Computed values

Crystal  Symmetry  Case  Method  Remark  Calculated band gap [eV]
VWSTe3  P3m1  -  rev-vdW-DF2  -  0.0
InBi  P4/nmm  -1.2% biaxial strain in the (100) plane  DFT (r2SCAN)  -  0.0
ordered Ba1.5Ca0.5HfSe4  P-3m1  -  M05-2X  -  5.0
ordered GaTe0.5Se0.5  -  atomically thin sheet  HSEsol  -  2.1
MnCdAl2  I4/mmm  -  DFT (r2SCAN)  not the ground state  0.0
cesium lead triiodide (CsPbI3)  Cmcm  ε_biax = +0.8% in the (001) plane  WC  -  2.2
SnNiIrZr  R3m  -1.2% uniaxial strain parallel to [11-20]  hybrid DFT (HSE06)  -  0.0
C6H6N4O2  P-1  ε_biax = +2% in the (100) plane  HSE06+D3(BJ)  -  3.9